First-principles data

Cu (Fm3̄m), ordered Nb-for-Cu substitution (1 per 16 Cu sites), neutral Cu15Nb cell of symmetry Im-3m, in tension along [110], other stresses relaxed | r2SCAN | d(Cu–Cu) (most elongated Cu–Cu bond, tensile strain ε = 10%): 2.851 Å